formula; symmetry; case; method; remark; result
Lu₈Fe₂InGa₅; I4/mmm; -; r2SCAN+rVV10; -; E_f -0.42 eV atom⁻¹
PtCuGaAl; F4̄3m; -; GGA-PBEsol; -; volume 13.8 Å³ per atom
Zr2TiS6; P-31c; -; HSE; doubtful: it includes the strain energy of another functional's geometry; energy difference ΔE with respect to the P3̄1m arrangement having 67% dissimilar-atom pairs -0.255 meV per atom
HfZrOsCo; F4̄3m; -; r²SCAN; -; volume 16.9 Å³ per atom
HgZnTe₂; P6₃mc; -; PET-OMat-S (machine-learned potential); -; "elastic modulus C44 14.75 GPa; Poisson's ratio (Voigt–Reuss–Hill average) 0.314; polycrystalline P-wave velocity 2.996 km s⁻¹; S-wave velocity of the polycrystalline material 1.560 km s⁻¹; Debye temperature (elastic) 161.8 K"
ScPt₂Sn; Cmcm; on the lattice of ScPt2Ge; LDA; -; DOS within ~0.2 eV of E_F 0.265 states/eV per atom
TaNb₂ZrS₈; P6̄m2; -; MS1; -; DOS within ~0.4 eV of E_F 0.529 states/eV per atom
CsBrCl6; C2/m; -; WC; -; harmonic average of the effective mass of holes over crystal directions 1.209 m_0